[PBEsol] diffusion of the pair of substitutional Cl and a vacancy on Cu sites along the (101)[010] symmetric tilt grain boundary in θ-CuAl2 (remark: not checked against measurements; the defect's lowest form includes an antisite, and might come apart; a lower structure of the clean boundary exists): segregation energy of the defect from the CuAl2 lattice interior (negative = trapped at the boundary) = -1.16 eV